Computed values

DFT (r2SCAN) gives AuW2Ta (space group P4/nmm, No. 129) a cell volume per atom of 17 A^3/atom.